DFT results

normal Si-Si linkage near the interface of Si-lattice-matched strained Si0.5Ge0.5(001) with SiO2, 1.6 Å into the Si0.5Ge0.5 from interface 1, at a site bonded to 1 Ge + 1 O + 2 Si / r2SCAN meta-GGA (remark: one site in one model; one charge is only metastable; the same calculation in HSE06 missed its lab check) / energy of the +1/0 transition level relative to the valence-band edge of Si0.5Ge0.5 -1.56 eV
V_Si near the interface of Si0.5Ge0.5 grown pseudomorphically on Si(001), d_int = 3.5 Å in Si0.5Ge0.5 (interface #1), 1NN shell: 2 Ge, 2 Si / r2SCAN meta-GGA (remark: one site in one model; the same calculation in HSE06 missed its lab check) / energy of the 0/-1 transition level relative to the valence-band edge of Si0.5Ge0.5 0.16 eV / energy of the -1/-2 transition level relative to the valence-band edge of Si0.5Ge0.5 0.27 eV
O vacancy close to the interface of a HfO2/SiO2 gate stack on Si0.5Ge0.5(001) biaxially strained to match Si, 0.1 Å into the amorphous SiO2 from interface 1, the upper (001) face of Si0.5Ge0.5 against SiO2, at a site bonded to 2 Si / HSE06 hybrid DFT (remark: one site in one model; one charge is only metastable; not converged with the cell's size; this method missed its lab check) / energy of the -1/-2 transition level relative to the valence-band edge of Si0.5Ge0.5 0.95 eV / trap depth below the Si0.5Ge0.5 conduction band edge, -1/-2 transition -0.21 eV / thermodynamic transition level ε(-1/-2) relative to the valence band maximum of amorphous SiO2 5.43 eV / conduction band minimum of amorphous SiO2 minus the (-1/-2) charge transition level 2.04 eV / thermodynamic transition level ε(-1/-2) relative to the valence band maximum of amorphous HfO2 4.65 eV / conduction band minimum of amorphous HfO2 minus the (-1/-2) charge transition level 0.90 eV